Relaxed structures from a DFT study of these cases:
- an O vacancy with added H and F near the interface of nitrided SiO2 on the polar faces of 4H-SiC
- an O vacancy near the interface of nitrided SiO2 on the polar faces of 4H-SiC

They can include metastable forms and reference structures, such as a clean host or a free molecule. Learned potentials proposed many of the starting structures, and made any amorphous part.

A periodic cell (C83FH4N13O61Si122, charge -2), relaxed in r2SCAN:
284
Lattice="11.0972 0 0 -0.4268 11.089 0 -0.4669 -0.38 26.8402" pbc="T T T"
C 7.99 0.7 0.547
C 2.026 2.061 0.718
C 3.293 7.289 0.701
C 0.213 7.947 0.693
C 10.131 2.943 0.801
C 6.344 6.519 0.762
N 5.006 1.384 0.918
C 1.22 5.055 0.866
N 8.373 8.792 0.889
N 5.403 9.564 0.858
N 2.451 10.249 0.94
N 10.545 10.97 0.901
N 7.091 3.608 0.967
N 4.194 4.288 0.974
N 9.255 5.823 1.002
Si 9.727 1.145 1.315
Si 5.029 7.857 1.285
Si 1.999 8.549 1.34
Si 10.047 9.287 1.302
Si 7.096 10.017 1.259
Si 1.577 0.324 1.372
Si 6.688 1.896 1.365
Si 3.759 2.588 1.367
Si 0.762 3.334 1.429
Si 8.778 4.128 1.441
Si 5.846 4.78 1.44
Si 2.945 5.52 1.434
Si 8.055 7.08 1.41
Si 4.148 10.762 1.373
Si -0.153 6.246 1.476
C 9.684 1.133 3.218
C 4.996 7.776 3.201
C 1.996 8.499 3.234
C 10.129 9.236 3.21
C 7.133 10.034 3.187
C 1.582 0.382 3.253
C 6.711 1.861 3.25
C 3.715 2.592 3.26
C 0.748 3.334 3.297
C 8.834 4.088 3.305
C 5.86 4.831 3.303
C 2.884 5.567 3.298
C -0.118 6.29 3.324
C 7.98 7.057 3.279
C 4.147 10.735 3.255
Si 8.848 10.485 3.849
Si 6.281 0.144 3.87
Si 3.292 0.869 3.889
Si 0.304 1.599 3.886
Si 8.41 2.355 3.88
Si 5.431 3.093 3.901
Si 2.461 3.83 3.914
Si 10.548 4.565 3.92
Si 7.564 5.33 3.919
Si 4.589 6.063 3.905
Si 1.593 6.789 3.9
Si 9.691 7.539 3.904
Si 6.71 8.3 3.859
Si 3.713 9.012 3.861
Si 0.726 9.743 3.874
C 6.291 0.138 5.781
C 3.304 0.875 5.789
C 0.315 1.61 5.781
C 8.428 2.35 5.783
C 5.445 3.094 5.792
C 2.461 3.835 5.799
C 10.563 4.569 5.804
C 7.571 5.325 5.805
C 4.593 6.065 5.795
C 1.602 6.791 5.797
C 9.702 7.539 5.795
C 6.709 8.284 5.769
C 3.725 9.005 5.774
C 0.741 9.738 5.775
C 8.852 10.482 5.757
Si 1.593 0.373 6.399
Si 9.705 1.111 6.394
Si 6.722 1.86 6.411
Si 3.74 2.602 6.412
Si 0.749 3.336 6.406
Si 8.846 4.083 6.404
Si 5.864 4.825 6.419
Si 2.889 5.564 6.414
Si -0.115 6.305 6.407
Si 7.991 7.052 6.415
Si 5.009 7.786 6.413
Si 2.02 8.515 6.416
Si 10.129 9.262 6.41
Si 7.144 9.999 6.402
Si 4.154 10.731 6.409
C 1.589 0.37 8.285
C 9.696 1.108 8.281
C 6.713 1.865 8.307
C 3.739 2.606 8.296
C 0.744 3.34 8.295
C 8.836 4.089 8.283
C 5.856 4.824 8.313
C 2.884 5.565 8.299
C -0.123 6.311 8.289
C 7.989 7.048 8.312
C 5 7.781 8.311
C 2.012 8.515 8.319
C 10.127 9.265 8.311
C 7.135 9.998 8.303
C 4.147 10.73 8.312
Si -0.111 -0.1 8.941
Si 7.991 0.631 8.938
Si 5.006 1.369 8.94
Si 2.039 2.085 8.895
Si 10.103 2.84 8.875
Si 7.137 3.594 8.935
Si 4.151 4.33 8.95
Si 1.17 5.096 8.897
Si 9.276 5.808 8.928
Si 6.279 6.549 8.941
Si 8.419 8.776 8.937
Si 5.427 9.5 8.946
Si 3.294 7.285 8.955
Si 0.299 8.026 8.951
Si 2.434 10.238 8.952
C 10.092 2.841 10.73
C 7.99 0.635 10.839
C 4.998 1.371 10.838
C 2.045 2.077 10.76
C 7.14 3.599 10.833
C 1.166 5.108 10.765
C 9.278 5.807 10.828
C 6.278 6.549 10.841
C 8.416 8.785 10.836
C 5.414 9.489 10.85
C -0.109 -0.087 10.855
C 4.148 4.333 10.864
C 3.28 7.275 10.859
C 0.281 8.026 10.863
C 2.422 10.231 10.865
Si 0.734 3.338 11.176
Si 8.871 4.071 11.438
Si 8 7.048 11.429
Si 1.599 0.404 11.514
Si 9.706 1.156 11.456
Si 6.706 1.874 11.451
Si 3.705 2.601 11.471
Si 5.87 4.824 11.477
Si 2.842 5.549 11.496
Si -0.114 6.283 11.494
Si 4.982 7.755 11.484
Si 1.987 8.498 11.489
Si 10.122 9.287 11.481
Si 7.12 10.003 11.453
Si 4.137 10.731 11.462
C 0.742 3.326 12.906
C 6.686 1.88 13.334
C 8.908 4.065 13.344
C 8.012 7.056 13.294
C 7.117 10.003 13.35
C 9.725 1.178 13.37
C 3.695 2.617 13.383
C 5.912 4.831 13.399
C 2.829 5.508 13.438
C 4.966 7.716 13.407
C 1.971 8.492 13.383
C 10.116 9.323 13.399
C 4.141 10.712 13.353
C 1.601 0.425 13.505
C -0.123 6.26 13.454
Si 6.261 0.154 13.931
Si 0.36 1.835 13.941
Si 2.225 3.744 13.924
Si -0.376 4.39 13.909
Si 7.673 5.333 13.919
Si 6.701 8.241 13.941
Si 3.69 8.985 13.927
Si 3.343 0.894 14.003
Si 8.406 2.377 13.954
Si 5.429 3.126 13.993
Si 9.683 7.591 13.958
Si 8.805 10.567 13.957
Si 4.557 5.959 14.055
Si 1.572 6.738 14.081
Si 0.725 9.757 14.076
C 0.733 3.308 15.227
H 8.408 2.404 15.44
H 6.706 8.171 15.409
O 7.955 5.459 15.547
O 3.653 0.99 15.637
O 3.505 8.931 15.561
O 8.553 10.74 15.595
N 6.261 0.326 15.685
O 4.569 5.668 15.706
N 9.513 7.788 15.683
N 5.431 3.087 15.766
N 0.754 9.437 15.835
N 1.633 6.8 15.879
Si 5.084 1.453 16.296
H 0.718 3.289 16.318
Si 2.148 8.439 16.3
Si 8.976 6.34 16.442
Si 7.646 -0.2 16.514
Si 5.035 4.483 16.731
O 10.341 5.463 16.748
Si -0.605 8.787 16.705
F 6.997 9.451 17.141
Si 0.608 6.269 17.188
O 6.128 5.168 17.732
O 0.036 7.701 17.746
O 7.806 0.788 17.778
O 3.938 3.913 17.831
O 8.199 6.796 17.762
O 2.609 8.436 17.836
O 9.787 9.719 17.837
O 4.918 1.492 17.918
Si 6.87 6.346 18.547
O 1.163 5.667 18.618
O 0.29 0.681 18.849
Si 4.021 2.577 18.755
O 5.922 7.637 18.794
O 2.534 1.996 18.99
Si 10.021 10.495 19.228
Si 7.605 0.389 19.336
Si 2.468 8.861 19.372
O 2.076 10.431 19.386
O 6.011 10.35 19.504
Si 1.732 0.753 19.588
O 9.015 -0.215 19.804
Si 5.524 8.818 19.831
O 7.453 5.776 19.937
Si 0.684 6.385 20.032
O 3.928 8.777 20.047
O 7.439 1.777 20.139
O 10.143 6.228 20.127
O 1.424 7.849 20.102
O 4.656 2.799 20.218
O -0.371 9.825 20.566
Si 8.813 5.535 20.776
O 8.952 3.91 20.93
O 1.421 0.876 21.189
O 6.199 8.397 21.233
Si 7.929 2.725 21.371
O 1.193 5.659 21.392
Si 5.136 2.618 21.749
Si 0.212 10.681 21.843
O 6.552 3.396 21.921
O 5.461 1.08 22.164
O 8.563 6.196 22.218
O 7.606 10.4 22.164
O 8.645 1.821 22.508
Si 6.608 9.199 22.561
O 3.976 3.116 22.739
O 10.522 0.041 22.783
O 1.27 9.91 22.797
Si 8.964 0.314 23.019
Si 1.286 5.789 23.001
O 5.32 9.829 23.292
O 2.327 6.939 23.442
O 1.835 4.379 23.536
Si 7.73 6.617 23.519
O 7.345 8.175 23.524
Si 5.289 0.26 23.556
O 6.4 5.706 23.66
O -0.111 6.12 23.726
O 3.719 0.246 23.85
Si 3.181 3.658 24.036
Si 2.047 10.369 24.158
O 8.6 -0.005 24.573
O 4.586 7.311 24.645
O 6.143 0.898 24.787
O 4.205 4.674 24.762
Si 5.296 5.862 24.827
O 8.639 6.504 24.823
Si 2.994 7.528 24.788
O 2.602 9.072 24.913
O 1.511 0.134 25.117
O 2.638 2.53 25.053
Si 10.135 6.037 25.111
O -0.057 2.139 25.195
O 8.284 2.361 25.337
O 10.003 4.452 25.445
Si 7.605 0.868 25.541
Si 1.419 1.651 25.695
Si 9.745 2.9 25.835
O 2.536 6.709 26.111
O -0.28 7.144 26.112
O 6.12 5.879 26.2
H 0.802 4.682 26.616

A periodic cell (C83FH4N13O61Si122), relaxed in r2SCAN:
284
Lattice="11.0972 0 0 -0.4268 11.089 0 -0.4669 -0.38 26.8402" pbc="T T T"
C 7.986 0.702 0.547
C 2.028 2.059 0.715
C 3.288 7.289 0.695
C 0.21 7.947 0.685
C 10.131 2.938 0.798
C 6.341 6.515 0.755
N 5.006 1.378 0.925
C 1.217 5.058 0.865
N 8.375 8.786 0.886
N 5.406 9.566 0.866
N 2.451 10.25 0.941
N 10.544 10.971 0.897
N 7.096 3.608 0.971
N 4.194 4.284 0.972
N 9.252 5.823 1.005
Si 9.73 1.135 1.31
Si 5.028 7.853 1.28
Si 1.995 8.551 1.332
Si 10.047 9.288 1.294
Si 7.104 10.008 1.254
Si 1.578 0.324 1.361
Si 6.681 1.902 1.352
Si 3.759 2.588 1.363
Si 0.765 3.332 1.426
Si 8.778 4.135 1.431
Si 5.843 4.777 1.436
Si 2.946 5.515 1.427
Si 8.05 7.076 1.403
Si 4.14 10.758 1.362
Si -0.157 6.249 1.466
C 9.684 1.134 3.214
C 6.71 1.857 3.243
C 4.994 7.774 3.197
C 1.993 8.498 3.229
C 10.126 9.239 3.209
C 7.129 10.029 3.185
C 4.142 10.734 3.249
C 1.578 0.379 3.25
C 3.713 2.592 3.26
C 0.746 3.334 3.293
C 8.832 4.088 3.298
C 5.856 4.828 3.302
C 2.883 5.564 3.294
C -0.119 6.288 3.317
C 7.981 7.057 3.278
Si 8.838 10.487 3.845
Si 6.277 0.141 3.878
Si 3.287 0.87 3.892
Si 0.3 1.605 3.885
Si 8.407 2.353 3.889
Si 5.427 3.09 3.899
Si 2.454 3.829 3.913
Si 10.548 4.561 3.922
Si 7.557 5.329 3.92
Si 4.584 6.064 3.904
Si 1.592 6.787 3.907
Si 9.69 7.539 3.904
Si 6.7 8.298 3.858
Si 3.711 9.007 3.863
Si 0.722 9.739 3.873
C 6.275 0.139 5.78
C 3.289 0.875 5.787
C 0.299 1.608 5.778
C 8.412 2.352 5.783
C 5.432 3.094 5.789
C 2.447 3.835 5.797
C 10.549 4.57 5.801
C 7.558 5.325 5.801
C 4.58 6.064 5.792
C 1.588 6.792 5.796
C 9.688 7.539 5.791
C 6.695 8.284 5.768
C 3.711 9.006 5.772
C 0.727 9.738 5.772
C 8.836 10.481 5.753
Si 1.58 0.372 6.398
Si 9.689 1.111 6.393
Si 6.707 1.861 6.415
Si 3.727 2.601 6.411
Si 0.736 3.336 6.407
Si 8.833 4.085 6.405
Si 5.852 4.825 6.419
Si 2.876 5.564 6.413
Si -0.127 6.306 6.407
Si 7.978 7.052 6.414
Si 4.994 7.786 6.414
Si 2.007 8.515 6.418
Si 10.117 9.261 6.409
Si 7.128 10.001 6.404
Si 4.141 10.731 6.411
C 1.582 0.369 8.28
C 9.688 1.107 8.274
C 6.706 1.864 8.306
C 3.733 2.606 8.291
C 0.736 3.339 8.29
C 8.827 4.091 8.279
C 5.848 4.824 8.309
C 2.877 5.565 8.293
C -0.132 6.313 8.284
C 7.98 7.049 8.307
C 4.991 7.78 8.307
C 2.005 8.515 8.317
C 10.119 9.265 8.305
C 7.126 9.998 8.3
C 4.138 10.731 8.31
Si -0.119 -0.1 8.938
Si 7.986 0.633 8.935
Si 4.998 1.37 8.941
Si 2.034 2.082 8.89
Si 10.093 2.84 8.868
Si 7.13 3.594 8.935
Si 4.143 4.33 8.947
Si 1.163 5.098 8.89
Si 9.268 5.81 8.926
Si 6.271 6.549 8.941
Si 0.291 8.026 8.949
Si 8.412 8.776 8.936
Si 5.419 9.498 8.943
Si 3.286 7.283 8.953
Si 2.427 10.239 8.952
C 10.086 2.839 10.72
C -0.113 -0.088 10.849
C 7.988 0.638 10.838
C 4.994 1.372 10.84
C 2.045 2.073 10.752
C 7.137 3.599 10.832
C 1.163 5.11 10.753
C 9.273 5.809 10.824
C 6.274 6.548 10.837
C 8.414 8.784 10.83
C 5.411 9.488 10.844
C 4.146 4.334 10.857
C 3.275 7.275 10.861
C 0.278 8.024 10.859
C 2.419 10.235 10.864
Si 0.732 3.338 11.158
Si 8.866 4.075 11.429
Si 7.991 7.051 11.43
Si 1.589 0.401 11.509
Si 9.705 1.151 11.453
Si 6.701 1.875 11.454
Si 3.705 2.607 11.469
Si 5.864 4.825 11.48
Si 2.843 5.546 11.492
Si -0.122 6.283 11.488
Si 4.981 7.754 11.489
Si 1.982 8.502 11.49
Si 10.116 9.287 11.481
Si 7.117 10.001 11.452
Si 4.135 10.73 11.462
C 0.734 3.331 12.883
C 6.69 1.882 13.34
C 8.903 4.063 13.335
C 8.002 7.059 13.292
C 7.106 10.006 13.338
C 4.133 10.718 13.346
C 9.717 1.18 13.373
C 3.691 2.62 13.379
C 5.906 4.832 13.396
C 2.822 5.509 13.432
C -0.129 6.262 13.447
C 4.96 7.721 13.411
C 1.965 8.493 13.376
C 10.108 9.323 13.389
C 1.592 0.425 13.503
Si 6.257 0.151 13.948
Si 0.36 1.847 13.918
Si 8.406 2.381 13.925
Si 2.212 3.743 13.898
Si -0.376 4.392 13.9
Si 7.665 5.336 13.92
Si 6.694 8.252 13.947
Si 3.682 8.991 13.932
Si 3.338 0.896 14.017
Si 5.426 3.129 14.003
Si 9.675 7.593 13.961
Si 8.79 10.559 13.962
Si 4.55 5.96 14.059
Si 1.566 6.742 14.09
Si 0.714 9.752 14.078
C 0.733 3.313 15.206
H 6.707 8.22 15.424
F 8.432 2.44 15.525
O 7.956 5.461 15.536
O 3.65 0.993 15.638
O 3.487 8.949 15.558
O 8.541 10.7 15.587
N 6.251 0.307 15.687
O 4.553 5.656 15.698
N 9.501 7.786 15.675
N 5.415 3.085 15.763
N 0.734 9.441 15.829
N 1.633 6.809 15.872
Si 5.09 1.444 16.306
H 0.717 3.291 16.295
Si 2.134 8.452 16.306
Si 8.983 6.33 16.437
Si 7.198 10.806 16.542
Si 5.031 4.48 16.738
O 10.355 5.458 16.712
Si -0.626 8.789 16.707
H 6.981 9.468 17.087
Si 0.609 6.27 17.186
O 6.127 5.182 17.718
O 0.029 7.7 17.733
O 7.799 0.758 17.772
O 3.936 3.912 17.834
O 8.217 6.785 17.758
O 2.594 8.449 17.835
O 9.746 9.7 17.841
O 4.917 1.491 17.922
Si 6.88 6.347 18.542
O 1.162 5.665 18.61
O 0.313 0.641 18.82
Si 4.018 2.575 18.762
O 5.968 7.672 18.75
O 2.533 1.989 18.992
Si 10.017 10.486 19.227
Si 7.611 0.39 19.332
Si 2.474 8.854 19.381
O 2.104 10.426 19.42
O 6.028 10.334 19.487
Si 1.737 0.74 19.59
O 9.028 -0.19 19.818
Si 5.536 8.811 19.823
O 7.45 5.782 19.936
Si 0.686 6.377 20.031
O 3.942 8.742 20.033
O 7.427 1.775 20.138
O 10.146 6.221 20.125
O 1.427 7.839 20.101
O 4.654 2.803 20.222
O -0.374 9.808 20.561
Si 8.813 5.531 20.772
O 8.948 3.907 20.926
O 1.401 0.871 21.185
O 6.204 8.381 21.226
Si 7.928 2.721 21.367
O 1.199 5.647 21.39
Si 5.139 2.617 21.749
Si 0.205 10.668 21.835
O 6.554 3.39 21.931
O 5.451 1.074 22.163
O 8.566 6.191 22.218
O 7.592 10.398 22.164
O 8.647 1.817 22.507
Si 6.6 9.19 22.553
O 3.983 3.115 22.749
O 10.518 0.02 22.787
O 1.265 9.902 22.795
Si 8.963 0.307 23.005
Si 1.296 5.778 22.994
O 5.308 9.816 23.286
O 2.345 6.921 23.442
Si 5.278 0.248 23.545
O 1.833 4.37 23.549
Si 7.729 6.619 23.511
O 7.338 8.175 23.527
O 6.399 5.707 23.663
O -0.099 6.121 23.727
O 3.713 0.235 23.862
Si 3.186 3.657 24.036
Si 2.038 10.357 24.153
O 8.603 -0.001 24.572
O 4.59 7.314 24.69
O 6.129 0.885 24.79
O 4.202 4.675 24.777
Si 5.297 5.859 24.826
O 8.637 6.506 24.821
Si 2.993 7.524 24.786
O 2.582 9.061 24.925
O 1.507 0.125 25.126
O 2.649 2.531 25.067
Si 10.134 6.041 25.094
O -0.054 2.146 25.206
O 8.274 2.364 25.346
Si 7.595 0.867 25.515
O 10 4.458 25.462
Si 1.426 1.647 25.679
Si 9.739 2.903 25.82
O 2.528 6.703 26.117
O -0.283 7.141 26.115
O 6.13 5.861 26.205
H 0.795 4.683 26.615

A periodic cell (C83FH4N13O61Si122, charge +2), relaxed in r2SCAN:
284
Lattice="11.0972 0 0 -0.4268 11.089 0 -0.4669 -0.38 26.8402" pbc="T T T"
C 7.989 0.702 0.543
C 2.03 2.057 0.71
C 6.344 6.51 0.746
C 3.289 7.284 0.682
C 0.213 7.945 0.678
C 10.135 2.937 0.794
N 5.009 1.374 0.922
C 1.221 5.054 0.861
N 8.379 8.783 0.882
N 5.41 9.564 0.86
N 2.454 10.247 0.939
N 10.547 10.968 0.895
N 7.099 3.604 0.972
N 4.199 4.28 0.97
N 9.255 5.819 1.005
Si 7.108 10.007 1.236
Si 1.581 0.322 1.346
Si 9.732 1.133 1.295
Si 6.685 1.898 1.341
Si 3.76 2.585 1.347
Si 5.031 7.849 1.26
Si 1.998 8.548 1.317
Si 10.051 9.286 1.279
Si 4.143 10.755 1.346
Si 0.769 3.328 1.415
Si 8.782 4.131 1.418
Si 5.847 4.774 1.423
Si 2.95 5.512 1.412
Si 8.053 7.072 1.387
Si -0.152 6.245 1.453
C 1.582 0.374 3.245
C 9.688 1.129 3.21
C 6.714 1.852 3.241
C 4.997 7.769 3.188
C 1.997 8.493 3.223
C 10.131 9.235 3.203
C 7.133 10.024 3.177
C 4.146 10.729 3.243
C 3.717 2.587 3.253
C 0.75 3.33 3.291
C 8.836 4.083 3.296
C 5.86 4.823 3.299
C 2.887 5.559 3.288
C -0.114 6.282 3.313
C 7.984 7.052 3.272
Si 6.702 8.294 3.838
Si 3.714 9.001 3.846
Si 8.842 10.481 3.827
Si 6.28 0.133 3.859
Si 3.291 0.865 3.876
Si 0.306 1.599 3.869
Si 8.412 2.348 3.873
Si 5.429 3.084 3.882
Si 2.46 3.825 3.896
Si 10.552 4.556 3.907
Si 7.562 5.324 3.904
Si 4.587 6.06 3.886
Si 1.597 6.783 3.89
Si 9.695 7.535 3.886
Si 0.727 9.734 3.858
C 8.841 10.472 5.746
C 6.279 0.129 5.772
C 3.295 0.868 5.782
C 0.306 1.602 5.772
C 8.417 2.345 5.784
C 5.435 3.087 5.782
C 2.455 3.83 5.791
C 10.554 4.563 5.803
C 7.563 5.318 5.801
C 4.583 6.06 5.784
C 1.595 6.787 5.79
C 9.694 7.532 5.784
C 6.697 8.278 5.759
C 3.715 8.998 5.765
C 0.732 9.732 5.768
Si 1.588 0.365 6.383
Si 9.697 1.098 6.365
Si 6.707 1.848 6.384
Si 3.731 2.593 6.395
Si 0.748 3.329 6.383
Si 8.839 4.079 6.38
Si 5.85 4.82 6.39
Si 2.88 5.559 6.397
Si -0.117 6.303 6.383
Si 7.982 7.051 6.387
Si 4.998 7.78 6.396
Si 2.013 8.509 6.403
Si 10.125 9.253 6.392
Si 7.133 9.991 6.383
Si 4.144 10.722 6.392
C 1.591 0.363 8.28
C 9.697 1.089 8.263
C 6.706 1.845 8.292
C 3.737 2.598 8.29
C 0.752 3.333 8.281
C 8.834 4.082 8.31
C 5.843 4.822 8.295
C 2.881 5.558 8.289
C -0.116 6.309 8.275
C 7.981 7.05 8.295
C 4.997 7.772 8.301
C 2.01 8.507 8.315
C 10.126 9.254 8.302
C 7.131 9.988 8.292
C 4.143 10.719 8.304
Si 10.136 2.805 8.808
Si -0.103 -0.118 8.919
Si 7.991 0.615 8.907
Si 4.993 1.353 8.921
Si 2.043 2.074 8.887
Si 7.091 3.573 8.863
Si 4.142 4.324 8.937
Si 1.173 5.092 8.883
Si 9.286 5.847 8.866
Si 6.273 6.546 8.925
Si 3.291 7.276 8.941
Si 0.302 8.021 8.944
Si 8.419 8.774 8.925
Si 5.423 9.488 8.93
Si 2.434 10.229 8.943
C 10.114 2.81 10.701
C -0.098 -0.104 10.843
C 7.996 0.622 10.824
C 4.993 1.357 10.832
C 2.046 2.075 10.765
C 7.113 3.577 10.813
C 1.169 5.101 10.758
C 9.284 5.818 10.814
C 6.283 6.54 10.83
C 8.423 8.77 10.829
C 5.418 9.478 10.84
Si 8.849 4.074 10.886
C 4.158 4.328 10.856
C 3.28 7.267 10.853
C 0.28 8.005 10.866
C 2.424 10.225 10.863
Si 0.751 3.346 11.184
Si 9.717 1.114 11.407
Si 6.694 1.837 11.405
Si 7.985 7.046 11.432
Si 7.122 9.978 11.444
Si 1.603 0.393 11.508
Si 3.716 2.603 11.464
Si 5.862 4.838 11.484
Si 2.854 5.544 11.49
Si -0.102 6.265 11.512
Si 4.981 7.746 11.48
Si 1.988 8.49 11.488
Si 10.126 9.27 11.482
Si 4.138 10.711 11.459
C 0.704 3.341 12.916
C 6.687 1.869 13.322
C 8.025 7.037 13.288
C 7.119 9.991 13.337
C 4.143 10.706 13.348
C 9.752 1.158 13.356
C 3.713 2.613 13.373
C 5.921 4.829 13.396
C 2.829 5.503 13.43
C 4.966 7.71 13.396
C 1.971 8.481 13.371
C 10.122 9.321 13.393
C 1.608 0.419 13.503
C -0.135 6.241 13.472
Si 8.411 2.312 13.653
Si 0.41 1.845 13.94
Si 2.246 3.737 13.898
Si 6.694 8.233 13.943
Si 3.686 8.971 13.935
Si 6.259 0.117 13.951
Si 3.356 0.89 14.02
Si 5.43 3.143 14.019
Si 7.612 5.39 14.042
Si 9.682 7.6 13.991
Si 8.796 10.533 13.963
C 8.914 3.99 14.078
Si -0.3 4.394 14.055
Si 4.549 5.96 14.065
Si 1.57 6.736 14.101
Si 0.736 9.743 14.085
C 0.851 3.301 15.249
H 8.795 3.814 15.175
H 6.688 8.195 15.405
O 3.672 1.007 15.633
O 7.744 5.715 15.643
O 3.501 8.912 15.556
O 8.548 10.831 15.572
N 6.274 0.338 15.678
O 4.555 5.645 15.693
N 9.463 7.883 15.688
N 5.474 3.097 15.771
N 0.768 9.44 15.823
N 1.606 6.794 15.871
Si 5.098 1.463 16.321
H 0.906 3.263 16.337
Si 2.149 8.425 16.322
Si 7.651 -0.194 16.539
Si 8.895 6.478 16.508
O 10.254 5.522 16.653
Si -0.603 8.843 16.717
Si 5.045 4.5 16.768
F 7.031 9.437 17.104
Si 0.549 6.272 17.18
O -0.001 7.713 17.72
O 7.789 0.803 17.782
O 3.936 3.9 17.817
O 6.121 5.209 17.751
O 2.61 8.392 17.841
O 9.811 9.796 17.818
O 4.928 1.499 17.924
O 8.185 6.889 17.862
O 1.088 5.649 18.589
Si 6.833 6.39 18.612
Si 4.012 2.575 18.773
O 5.858 7.662 18.811
O 0.238 0.748 18.903
O 2.528 1.986 18.966
O 1.995 10.417 19.293
Si 10.003 10.53 19.254
Si 7.574 0.392 19.355
Si 2.427 8.861 19.373
O 5.963 10.369 19.475
Si 1.712 0.758 19.59
O 8.969 -0.258 19.792
Si 5.471 8.849 19.853
O 7.412 5.794 19.983
Si 0.648 6.369 20.034
O 7.43 1.78 20.147
O 10.112 6.225 20.117
O 1.382 7.834 20.076
O 3.874 8.823 20.072
O 4.649 2.802 20.223
O -0.384 9.84 20.571
Si 8.792 5.536 20.793
O 8.933 3.913 20.92
O 1.471 0.848 21.2
O 6.167 8.431 21.24
Si 7.919 2.732 21.382
O 1.181 5.646 21.383
Si 5.128 2.619 21.76
O 6.54 3.397 21.933
Si 0.218 10.679 21.853
O 5.443 1.077 22.171
O 8.578 6.189 22.241
O 7.599 10.415 22.169
O 8.64 1.835 22.52
Si 6.602 9.214 22.571
O 3.963 3.118 22.742
O 10.529 0.066 22.782
O 1.254 9.887 22.813
Si 8.968 0.326 23.012
Si 1.29 5.782 22.99
O 5.324 9.833 23.328
O 2.35 6.918 23.432
O 1.819 4.373 23.549
Si 7.729 6.627 23.523
O 7.348 8.184 23.522
Si 5.271 0.26 23.562
O 6.398 5.715 23.661
O -0.102 6.137 23.722
O 3.705 0.232 23.873
Si 3.174 3.662 24.033
Si 2.035 10.348 24.166
O 8.606 0.013 24.576
O 4.59 7.313 24.705
O 6.121 0.913 24.801
O 4.197 4.674 24.772
Si 5.294 5.855 24.821
O 8.633 6.514 24.838
Si 2.992 7.517 24.782
O 2.578 9.052 24.939
O 1.503 0.118 25.137
O 2.645 2.533 25.068
Si 10.134 6.048 25.088
O -0.056 2.145 25.202
O 8.27 2.379 25.351
Si 7.593 0.882 25.509
O 10.008 4.466 25.462
Si 1.423 1.646 25.669
Si 9.741 2.911 25.809
O 2.521 6.69 26.111
O -0.276 7.141 26.114
O 6.133 5.843 26.202
H 0.797 4.678 26.61
